Calculated properties

| formula | symmetry | functional | result | measured |
|---|---|---|---|---|
| Pt2LiAg3H4 | #5 | PET-OMat-S (machine-learned potential) | shear modulus (Hill average) 18.01 GPa; Young's modulus (Hill average) 50.21 GPa; highest zone-centre vibration of the computed cell 1920 cm⁻¹; Poisson's ratio (Hill average) 0.394; longitudinal speed of sound in a polycrystal 3.169 km/s; transverse speed of sound in a polycrystal 1.326 km/s | - |
| Ga4Al2As3NP2 | C2 | PET-OMAD-S (machine-learned potential) | shear modulus (Hill average) 44.28 GPa; Young's modulus (Hill average) 112.6 GPa; highest zone-centre vibration of the computed cell 572.2 cm⁻¹; energy of mixing from Ga2AlAs2P and Ga2AlN2P in the I-4m2 structure 45.98 meV/atom; Poisson's ratio (Hill average) 0.271; Vickers hardness (empirical estimate) 6.686 GPa | - |
| Li16Nb2P8O | #148 | MACE-MPA-0 (machine-learned potential) | shear modulus (Hill average) 29.63 GPa; Young's modulus (Hill average) 74.27 GPa; elastic constant C11 88.62 GPa; elastic constant C12 27.39 GPa; elastic constant C13 32.26 GPa; elastic constant C33 90.61 GPa | - |
| MgAl7 | R-3m | PET-MAD-S 1.6 (machine-learned potential) | shear modulus (Hill average) 37.30 GPa; Young's modulus (Hill average) 96.32 GPa; elastic constant C11 127.3 GPa; elastic constant C12 53.43 GPa; elastic constant C13 48.99 GPa; elastic constant C33 134.2 GPa | - |
| Mg8Si3Ge | Pm-3m | DFT-PBE | shear modulus (Hill average) 43.04 GPa; Young's modulus (Hill average) 101.8 GPa; highest zone-centre vibration of the computed cell 324.3 cm⁻¹; energy of mixing from Mg2Si and Mg2Ge in the Fm-3m structure 0.14 meV/atom; Poisson's ratio (Hill average) 0.183; longitudinal speed of sound in a polycrystal 7.013 km/s | - |
| ilmenite-type NaNbO3 | R-3 | DFT-PBE | shear modulus (Hill average) 37.84 GPa; Young's modulus (Hill average) 97.49 GPa; elastic constant C11 191.4 GPa; elastic constant C12 91.37 GPa; elastic constant C13 26.49 GPa; elastic constant C33 92.89 GPa | - |
| WN2 | P-6m2 | DFT-PBEsol | shear modulus (Hill average) 240.4 GPa; Young's modulus (Hill average) 595.0 GPa; elastic constant C11 616.2 GPa; elastic constant C12 193.6 GPa; elastic constant C13 213.7 GPa; elastic constant C33 1019 GPa | - |
| CdHgZn2S4 | #156 | Stillinger-Weber (force field) | shear modulus (Hill average) 33.24 GPa; Young's modulus (Hill average) 87.95 GPa; elastic constant C11 134.2 GPa; elastic constant C12 59.75 GPa; elastic constant C13 56.56 GPa; elastic constant C33 131.9 GPa | - |
| Zn4CdHgS6 | Pm | Stillinger-Weber (force field) | shear modulus (Hill average) 31.62 GPa; Young's modulus (Hill average) 84.09 GPa; highest zone-centre vibration of the computed cell 460.4 cm⁻¹; energy of mixing from Cd5HgS6 and Zn5HgS6 in the Pm structure 7.392 meV/atom; Poisson's ratio (Hill average) 0.330; longitudinal speed of sound in a polycrystal 5.021 km/s | - |
| MnFe5 | #10 | MEAM (force field) | shear modulus (Hill average) 81.97 GPa; Young's modulus (Hill average) 210.7 GPa; Poisson's ratio (Hill average) 0.285; longitudinal speed of sound in a polycrystal 5.904 km/s; transverse speed of sound in a polycrystal 3.236 km/s; elastic Debye temperature 471.6 K | - |
| SnGeSi4O12 | #5 | rigid-ion Morse (force field) | shear modulus (Hill average) 23.42 GPa; Young's modulus (Hill average) 55.74 GPa; highest zone-centre vibration of the computed cell 1039 cm⁻¹; energy of mixing from GeSi2O6 and SnSi2O6 in the C2 structure 6.654 meV/atom; Poisson's ratio (Hill average) 0.190; longitudinal speed of sound in a polycrystal 4.371 km/s | - |
| Ta3NbP4 | #5 | MACE-MPA-0 (machine-learned potential) | shear modulus (Hill average) 126.8 GPa; Young's modulus (Hill average) 317.2 GPa; highest zone-centre vibration of the computed cell 322.7 cm⁻¹; energy of mixing from NbP and TaP in the I41md structure -0.335 meV/atom; Poisson's ratio (Hill average) 0.251; longitudinal speed of sound in a polycrystal 6.118 km/s | - |
| HgSnNP | P3m1 | PET-MAD-S 1.6 (machine-learned potential) | shear modulus (Hill average) 25.58 GPa; Young's modulus (Hill average) 68.50 GPa; elastic constant C11 114.8 GPa; elastic constant C12 55.86 GPa; elastic constant C13 36.94 GPa; elastic constant C33 148.8 GPa | - |
| β-Sn3N4 | - | SevenNet-0 (machine-learned potential) | shear modulus (Hill average) 28.41 GPa; Young's modulus (Hill average) 78.04 GPa; elastic constant C11 142.6 GPa; elastic constant C12 91.24 GPa; elastic constant C13 63.33 GPa; elastic constant C33 206.2 GPa | Sn3N4 (γ, spinel, Fd-3m): shear modulus = 64 GPa (nanoindentation) |
| ZnGeAsP | I212121 | DFT-PBEsol | shear modulus (Hill average) 45.06 GPa; Young's modulus (Hill average) 113.0 GPa; Poisson's ratio (Hill average) 0.254; longitudinal speed of sound in a polycrystal 5.327 km/s; transverse speed of sound in a polycrystal 3.060 km/s; elastic Debye temperature 366.5 K | - |
| Ge5Si3C2 | #8 | PET-MAD-S 1.6 (machine-learned potential) | shear modulus (Hill average) 69.97 GPa; Young's modulus (Hill average) 172.0 GPa | - |